Computed values

Compound & Case & Method & Attractive force drawing Ru back to the surface after 137.6 fs [eV/Å] & Attractive force drawing Ru back to the surface after 173.6 fs [eV/Å] & Attractive force drawing Ru back to the surface after 215.6 fs [eV/Å] \\
\hline
clean Ru(0001) surface & recoil ejection of Ru from the surface, single trajectory, 8.643 eV recoil of the topmost Ru atom along the outward surface normal, 9 Ru–Ru bonds to the substrate, cell area 0.76 nm², T = 0 K & r2SCAN molecular dynamics & 0.87 & 0.44 & 0.21 \\